{"formula": "gamma-CuTi-type ZrAg", "case": "(100) slab, 5.2 Å film", "xc": "GGA-PBEsol", "N(E) within ~0.2 eV of EF [states/eV per atom]": 0.938}
{"formula": "BaCaMo2O8", "sg": "I-4", "xc": "PET-OMat-S (machine-learned potential)", "elastic constant C44 [GPa]": 20.60, "highest Γ-point phonon frequency of the simulation cell [1/cm]": 821.1, "VRH Poisson's ratio": 0.332, "longitudinal wave velocity of the polycrystalline aggregate [km/s]": 4.547, "transverse acoustic velocity vT in polycrystalline form [km/s]": 2.282, "Debye temperature derived from elastic moduli [K]": 305.9}
{"formula": "zinc-blende AlP", "sg": "F-43m", "case": "(110) surface, 5.8 Å film", "xc": "r²SCAN", "IP [eV]": 5.77}
{"formula": "Pt₄Se₇Te", "case": "2D sheet", "xc": "GGA-PBE", "remark": "doubtful", "EA [eV]": 4.89}
{"formula": "massicot (PbO)", "case": "2D sheet, 1 layer", "xc": "rVV10", "me* [m₀]": 0.38}
{"formula": "Mn2SiGe", "sg": "P21", "xc": "r²SCAN", "N(E) within ~0.2 eV of EF [states/eV per atom]": 0.298, "spin polarization near EF [%]": -47.17, "largest on-site spin moment [Bohr magnetons]": 2.286}
{"formula": "AlBP₂", "sg": "C2/m, #12", "case": "(100) slab, 11.7 Å film", "xc": "PBE+D3", "N(E) within ~0.2 eV of EF [states/eV per atom]": 0.224}
{"formula": "hafnium titanium carbide HfTiC₂", "sg": "R3̄m, #166", "case": "(112̄0) slab, 9.4 Å film", "xc": "DFT-LDA", "average nearest-neighbor distance [Å]": 2.103, "film thickness (nucleus to nucleus) [Å]": 7.735, "shortest interatomic distance d_min [Å]": 2.016}
{"formula": "TiSiO₄", "sg": "Cmmm, #65", "case": "(100) slab, 9.5 Å film", "xc": "MACE-MPA-0 (machine-learned potential)", "surface energy γ [J/m²]": 0.71}
{"formula": "CrMo3C2N2", "sg": "P-3m1", "case": "(11-20) surface, 4.2 Å film", "xc": "DFT-LDA", "work function φ [eV]": 4.52}
{"formula": "platinum nickel silicide PtNiSi₂", "sg": "P4mm, #99", "case": "Pb replacing Pt (Pb_Pt), 12.5% Pb", "xc": "optB88-vdW", "N(E) within ~0.4 eV of EF [states/eV per atom]": 0.397}
{"formula": "Co2ZrSi2", "sg": "I4/mmm", "case": "neutral Co vacancy, 25-atom cell, from the pure elements", "xc": "GGA-PBE", "remark": "doubtful: it includes the strain energy of another functional's geometry", "defect formation enthalpy ΔHf [eV]": 1.36}
{"formula": "gallium aluminum phosphide GaAlP₂", "sg": "P3m1, #156", "case": "(112̄0) slab, 5.8 Å film", "xc": "DFT-LDA", "EA [eV]": 4.79}
{"formula": "GeSi₃", "sg": "R3̄, #148", "xc": "GGA-PBE", "N(E) within ~0.4 eV of EF [states/eV per atom]": 0.129}
{"formula": "scandium tantalum boride ScTaB₂", "sg": "Pmn2₁, #31", "xc": "revPBE", "remark": "doubtful: it includes the strain energy of another functional's geometry", "heat of formation [eV per atom]": -0.65}
{"formula": "Ga₆N₃P₂As", "sg": "P1, #1", "case": "neutral Ga vacancy (V_Ga) (site 1 of 6), 24-atom cell, from the pure elements", "xc": "GGA-PBEsol", "defect formation enthalpy ΔHf [eV]": 1.70}